First-principles data

| Formula | Theory | Remark | Result |
|---|---|---|---|
| Tl₂O(0001) [R-3m]/TbNiSb(110) [F-43m] heterostructure | r²SCAN+rVV10 with HSE06 band edges | 4f levels left out | Ev(Tl₂O) - Ev(TbNiSb) -1.09 eV; Ec(Tl₂O) - Ec(TbNiSb) -0.573 eV |
| Al(111) on KCl(110) (rock salt structure) | r²SCAN+rVV10 | - | metal–substrate distance 2.93 Å |